DFT results

Hg3As4O12 (P-31m) was studied in r2SCAN meta-GGA, where its electron density-of-states effective mass equals 0.23 m_0, its electron effective mass in the lightest direction equals 0.18 m_0, its electron effective mass in the heaviest direction equals 0.26 m_0, its energy of the next band above the CBM at the same k-point, relative to the CBM equals 2.43 eV, its hole density-of-states effective mass equals 2.82 m_0 and its minimum eigenvalue of the hole effective-mass tensor equals 0.61 m_0.

HfZrSeS5 (Pm) was studied in r2SCAN+rVV10, where its electron density-of-states effective mass equals 1.16 m_0, its electron effective mass in the lightest direction equals 0.09 m_0, its energy of the next band above the CBM at the same k-point, relative to the CBM equals 0.64 eV, its hole density-of-states effective mass equals 2.65 m_0, its minimum eigenvalue of the hole effective-mass tensor equals 0.57 m_0 and its splitting between the top two valence bands at the VBM equals 0.39 eV.

LaFeO4 (I41/amd) was studied in r2SCAN+U, where its electron density-of-states effective mass equals 3.46 m_0, its smallest splitting between the lowest and next conduction bands near the conduction band minimum equals 0.00 eV, its electron effective mass in the lightest direction equals 2.04 m_0, its electron effective mass in the heaviest direction equals 3.23 m_0, its energy of the next band above the CBM at the same k-point, relative to the CBM equals 0.00 eV and its hole density-of-states effective mass equals 1.11 m_0.

LiInSe (Aem2) was studied in r2SCAN meta-GGA, where its electron density-of-states effective mass equals 0.69 m_0, its electron effective mass in the lightest direction equals 0.23 m_0, its electron effective mass in the heaviest direction equals 0.64 m_0, its energy of the next band above the CBM at the same k-point, relative to the CBM equals 1.20 eV, its hole density-of-states effective mass equals 0.73 m_0 and its minimum eigenvalue of the hole effective-mass tensor equals 0.25 m_0.

Within r2SCAN meta-GGA, α-TeO2 (P41212) is found to have an electron density-of-states effective mass of 2.67 m_0, an electron effective mass in the lightest direction of 0.99 m_0, an electron effective mass in the heaviest direction of 1.33 m_0, an energy of the next band above the CBM at the same k-point, relative to the CBM of 1.17 eV, a hole density-of-states effective mass of 6.84 m_0 and a minimum eigenvalue of the hole effective-mass tensor of 2.29 m_0.

I-Cu2WSe4 was studied in r2SCAN+rVV10, where its electron density-of-states effective mass equals 2.29 m_0, its electron effective mass in the lightest direction equals 1.35 m_0, its electron effective mass in the heaviest direction equals 3.25 m_0, its energy of the next band above the CBM at the same k-point, relative to the CBM equals 0.05 eV, its hole density-of-states effective mass equals 2.13 m_0 and its minimum eigenvalue of the hole effective-mass tensor equals 0.81 m_0.

AgCdScI6 (P312) was studied in r2SCAN+rVV10, where its electron density-of-states effective mass equals 0.92 m_0, its electron effective mass in the lightest direction equals 0.51 m_0, its electron effective mass in the heaviest direction equals 0.67 m_0, its energy of the next band above the CBM at the same k-point, relative to the CBM equals 0.48 eV, its hole density-of-states effective mass equals 1.23 m_0 and its minimum eigenvalue of the hole effective-mass tensor equals 0.79 m_0.

Te2Cl (Pnma) was studied in r2SCAN+rVV10, where its electron density-of-states effective mass equals 4.59 m_0, its electron effective mass in the lightest direction equals 0.70 m_0, its electron effective mass in the heaviest direction equals 2.88 m_0, its energy of the next band above the CBM at the same k-point, relative to the CBM equals 0.44 eV, its hole density-of-states effective mass equals 1.16 m_0 and its minimum eigenvalue of the hole effective-mass tensor equals 0.20 m_0.